Compound & Method & Result \\
\hline
a-Ti₀.₅₀Si₀.₅₀/Si interface model 26 with P_Si in plane 3 (site 4, 4 Si in the first shell) & HSE06+SOC & ΔE_seg (bulk reference) -0.31 eV; change in electron Schottky barrier height -0.287 eV \\
O on a monolayer Os skin over an Ir interlayer on Os(0001) & r2SCAN (VASP, four layers) & adsorption energy of atomic oxygen at 1/4 monolayer coverage -2.74 eV; Δφ(θ = 1/4 ML) -0.08 eV \\
oxygen adsorbed on Pt(111) strained by +7% & RPA (GPAW) & energy of adsorption of additional oxygen from 1/2 up to 1 monolayer coverage -0.75 eV \\
vacancy-containing Ru (112̄3) grain boundary (large-volume Ru site vacant) & r2SCAN (our DFT code, on a learned potential's structure) & GB resistance-area product (RA) 0.733 fΩ m² \\
selenium replacing silicon at site 2 (surrounded by 1 Ge and 3 Si) in atomic layer 5 of sample 13 of an amorphous Ti₀.₅₀(Si,Ge)0.50 contact on Si₀.₅Ge₀.₅ & HSE06+SOC & ΔE_seg (bulk reference) -0.62 eV; change in electron Schottky barrier height -0.770 eV \\
Si jump along O–Si(IV)–O around site 8 (128° and 133° Si–O–Si angles) at a rough (001) Si–SiO₂ interface & HSE06 & E_form vs. the atom in crystalline Si 2.67 eV \\
substitutional Sb on Si site 4 (1 Co and 4 Si neighbors) in layer 2 of the a-Co₀.₅₀Si₀.₅₀/Si interface (sample 2) & HSE06 (VASP, unrelaxed, spin orbit: False) & ΔE_seg (bulk reference) -1.00 eV; change in electron Schottky barrier height -0.550 eV \\
a-Ti₀.₅₀Si₀.₅₀/Si interface model 14 with B_Si in plane 3 (site 4, 4 Si in the first shell) & r2SCAN & ΔV (doped − undoped) -10.2 Å^3; energy remaining after the dopant is removed 0.00017 eV; unrecovered volume change after removing the dopant (magnitude) 0.25 Å^3 \\
Al_Ge at the a-Ti₀.₅₀(Si,Ge)0.50/Si₀.₅Ge₀.₅ interface (layer 1, site 4, neighbors: 3 Ti + 2 Ge + 1 Si, sample 9) & r2SCAN & ΔV (doped − undoped) -1.19 Å^3; energy remaining after the dopant is removed 0.0022 eV; unrecovered volume change after removing the dopant (magnitude) 0.19 Å^3 \\